Computed values

gaseous TeH(NMe2), name: (dimethylamido)hydridotellurium by ωB97M-V//ωB97X-D3(BJ) (remark: not checked against measurements; the ion is at best metastable) => adiabatic IP 7.53 eV
reaction of MoF6 with Si2Cl6 to form Mo(SiCl3)F5 and SiCl3F in the gas phase by ωB97X-D3(BJ) => d(Mo–Si) of the new bond in the first product 2.53 Å, Mayer bond order (MBO) of the newly formed Mo–Si bond in the first product 0.85, Hirshfeld stockholder charge on the first product's molybdenum atom 0.94 e, r(Si–F) for the bond formed in the second product 1.58 Å, second-product Mayer bond order for the newly created Si–F bond 1.18, q(Si) (Hirshfeld, second product) 0.42 e
a single Co adatom on Ru(0001) under 1.5% of biaxial compression by RPBE (remark: not checked against measurements) => lowest-barrier direction's hop activation energy 0.225 eV
pristine Mo(110), C atom (bonded to H and 2 C, and to 2 Mo of the surface; one of 3 alike) of intact adsorbed MgCp2, surface coverage 0.89 nm⁻² by PBEsol ΔSCF on r2SCAN+rVV10 geometries (remark: not checked against measurements; partly dissociated, with a bond stretched by over 18%) => core-level C 1s binding-energy shift (relative to C bonded to H, 2 C and Mg in gaseous MgCp2, after adding the adsorbate-free surface's work function) -1.06 eV
amorphous In-Ga mixed oxide with a molar In-to-Ga ratio of 1:5, Ga atom (bonded to 5 O at 1.90 to 1.93 Å), pristine structure from quench run 4 by r2SCAN with semicore states (remark: such values missed their lab check; a learned potential made the glass) => quadrupole interaction constant C_Q of the ⁷¹Ga nucleus 22.1 MHz
Zn- and W-codoped o-Hf0.5Zr0.5O2 (Pca2₁), Zn at 3.12% and W at 3.12% of the cation sublattice, zero stress, single Hf15Zr15ZnWO64 SQS, homogeneous polarization switching via the tetragonal phase by GGA-PBEsol (remark: the same calculation in r2SCAN+rVV10 missed its lab check; the tetragonal structure is no minimum here, so the path may pass by others; real films switch at far lower fields) => intrinsic coercive field from the maximum slope of the switching path, forward 13.3 MV/cm, backward intrinsic coercive field (maximum-slope estimate from the switching path) 12.5 MV/cm
amorphous Al2SiO5, reaction Al-O + H2 → Al-H + H-O of one molecule with one Al-O bond, at one 1.7 Å bond picked for a low transition state and for a low product, with the attacked Al bonded to 4 O, and the leaving O to 2 Al at an angle of 126° to the bond by rev-vdW-DF2 on r2SCAN+rVV10 geometries (remark: not checked against measurements; a learned potential made the glass; the search is unsure in glasses with a metal) => energy of the molecular precursor state relative to the gas-phase molecule plus the empty glass 0.03 eV
vapor-phase conversion of RhCl3 and GeH4 into RhHCl2 and GeH3Cl by exchange of ligands by ωB97X-D3(BJ) (remark: a ground state's spin is unsure) => distance between the Rh and Cl atoms of the reacting bond in the first reactant 2.16 Å, Rh–Cl Mayer bond order in the first reactant (reacting bond) 1.09, Hirshfeld charge q_Rh in reactant 1 0.47 e
CH3CH2OH* → CH3CH2O* + H* on Ir(111) already carrying 7.8 × 10¹⁴ Cl adatoms/cm², slab area 1.03 × 10⁻¹⁴ cm² per cell by harmonic transition-state theory on r2SCAN+rVV10//rev-vdW-DF2 (remark: the same calculation in rev-vdW-DF2 missed its lab check on clean surfaces' barriers; the layer rearranges into a higher form than its reference, and a lower one may exist; the search may have missed a lower arrangement of the layer) => log10 kf(200 °C) in s⁻¹ -2.0, log10 kf(300 °C) in s⁻¹ 0.6, log10 kf(400 °C) in s⁻¹ 2.4, common logarithm of the rate constant of the back reaction in s⁻¹ per site, at 300 °C and unit coverages 9.6, base-10 logarithm of the reaction probability per incident gas molecule at 300 °C, if not blocked by the layer -9.1
polar Pca2₁ Hf0.5Zr0.5O2 containing Pr on 12.5% of cation sites together with compensating O-site vacancies on 3.12% of O sites, fully relaxed, single Hf14Zr14Pr4O62 SQS by r2SCAN+rVV10 => effective number of nearest neighbors of O 3.3, mean bond length around O 2.147 Å
vacant O site with 2 N occupying 2 adjacent O sites, near the amorphous HfO2/amorphous InGaZn4O7 interface, 0.6 Å from interface 1 on the amorphous InGaZn4O7 side by r²SCAN (remark: one site in one model; shallow levels aren't counted; involves a charge at which two N have bonded as N2 or its anion; the defect moves or rebonds away from this site; includes a wider rearrangement of the stack; a more oxidized form may be more stable) => energetically favored charge state with the Fermi level at the top of the valence band of amorphous InGaZn4O7 6 e
tetragonal STO, Pd atom occupying a Ti lattice site (Pd_Ti), spin-1/2 center with charge -1 and roughly C1 symmetry by HSE06 (remark: some of the distortion may be the host's own) => combined contribution of all oxygen atoms to the net spin magnetisation 0.29 electrons, combined contribution of all palladium atoms to the net spin magnetisation 0.63 electrons, combined contribution of all strontium atoms to the net spin magnetisation -0.01 electrons, combined contribution of all titanium atoms to the net spin magnetisation 0.08 electrons